DFT results

Q: What does detailed balance with unit sticking on RPBE//rev-vdW-DF2 give for CH3NH2 adsorbed on Al/Cu-terminated θ-CuAl2(101) (remark: the same calculation in rev-vdW-DF2 missed its lab check on binding energies)?
A: The log10 of the desorption rate constant in s⁻¹ (200 °C) is 11.2, the log10 of the desorption rate constant in s⁻¹ (300 °C) is 12.1 and the log10 of the desorption rate constant in s⁻¹ (400 °C) is 12.6.